Within r2SCAN meta-GGA, crystalline TaZrN2 on amorphous Al2O3 with 4.5 O/nm² between them (remark: a learned potential made the glass) is found to have a vacuum WF of the gate electrode with the dielectric removed of 5.418 eV.